hybrid DFT (HSE06) predicts that hexagonal Hf2N2Se in P63/mmc, No. 194 has a volume of 14.7 Å³/atom.

DFT-PBEsol gives rhombohedral MgSc2ZrO6 (magnesium scandium zirconium oxide) in R3, No. 146 a volume of 11.6 Å³/atom.